rhombohedral ScZnPO (R-3m, No. 166) by HSE06 => heat of formation -1.84 eV atom⁻¹